Computed values

When CaScRh (P4/nmm) is calculated with r²SCAN, the resistivity times mean free path along worst axis is 28.5 ×10⁻¹⁶ Ω m².